First-principles data

Q: What does r2SCAN meta-GGA give for Hf3Cu6Ga5 (No. 71)?
A: The states at the Fermi level per eV per atom of its element (Hf 5d) is 0.75, the states at the Fermi level per eV per atom of its element (Cu 3d) is 0.12, the states at the Fermi level per eV per atom of its element (Ga 4s) is 0.026 and the states at the Fermi level per eV per atom of its element (Ga 4p) is 0.29.

Q: What does r2SCAN meta-GGA give for Ca2NiRh3Si4 (No. 115)?
A: The states at the Fermi level per eV per atom of its element (Ca 3d) is 0.43, the states at the Fermi level per eV per atom of its element (Ni 3d) is 0.61, the states at the Fermi level per eV per atom of its element (Rh 4d) is 0.58 and the states at the Fermi level per eV per atom of its element (Si 3p) is 0.50.

Task: estimate the r2SCAN meta-GGA result for TaPt3 (P63/mmc).
Answer: states at the Fermi level per eV per atom of its element (Ta 5d) 0.76 and states at the Fermi level per eV per atom of its element (Pt 5d) 0.24

Q: What does r2SCAN meta-GGA give for MgNiRhSn (No. 216)?
A: The states at the Fermi level per eV per atom of its element (Ni 3d) is 0.89, the states at the Fermi level per eV per atom of its element (Rh 4d) is 0.88, the states at the Fermi level per eV per atom of its element (Sn 5s) is 0.055 and the states at the Fermi level per eV per atom of its element (Sn 5p) is 0.50.